DFT results

We ran DFT (r2SCAN) on AlAgZr [P-6m2] (under uniaxial strain of +1.5% in the [0001] direction) and found that its mean atomic volume is 19 Å3/atom.
We ran LAK on KMg4SbBi2 [P4/mmm] (under uniaxial strain of +2.4% in the [001] direction) and found that its mean atomic volume is 33 Å3/atom.
We ran PBEsol+SOC on Ga3CuSc2 [P3m1] and found that its density of states within about 0.2 eV of the Fermi energy is 0.243 states/eV per atom.
We ran SCAN on Zr3Ta2AlC2 [P3m1] and found that its E_f is -0.5 eV/atom.
We ran AM05 on NaLi2BrI2 [I4/mmm] (remark: without LO-TO splitting) and found that its highest optical phonon frequency at Γ is 163 1/cm.
When MgLiSeI [R3m] is calculated with DFT (r2SCAN), the isotropic average of the lattice thermal conductivity tensor at 300 K is 5.528 W/(m·K), the κ_L perpendicular to c at 300 K is 6.495 W/(m·K), the lattice thermal conductivity κ_L along c at 300 K is 3.594 W/(m·K) and the isotropic average of the lattice thermal conductivity tensor at 300 K in the absence of isotopic disorder is 5.670 W/(m·K).
We ran DFT (r2SCAN) on SnRh [P6_3/mmc] and found that its crystal density is 9.665 g/cm^3, its average nearest-neighbour interatomic distance is 2.677 Å, its lattice constant a is 3.913 Å, its cell length c is 5.742 Å and its Rh-site bond length averaged over the 8 nearest neighbours is 2.725 Å.
We ran DFT (r2SCAN) on Mg2Si2PSbAs2 [C2] ((001) in-plane biaxial strain of +3%, no out-of-plane cell relaxation) and found that its computed band gap is 1.3 eV.